Computed values

Calculations on the adsorbed product of the step O-Zr(NMe2)3* + H → O-Zr(NMe2)2(NMeCH2)* + H2 (earlier: Zr(NMe2)4 binds at O-H and loses NMe2 as HNMe2) on α-cristobalite SiO2 (101) with silanol number αOH = 4.9 nm⁻² (single silanols) (coverage 0.61 per nm²) with r²SCAN on r²SCAN+rVV10 geometries (remark: the product may have lower forms) yield a ΔVL on adsorption with respect to the adsorbate-free substrate of -0.38 eV.
Calculations on intact adsorbed AsH3 on pristine GaN(10-10) (coverage 1.01 per nm²) with r²SCAN on r²SCAN+rVV10 geometries yield a ΔVL on adsorption with respect to the adsorbate-free substrate of -0.76 eV.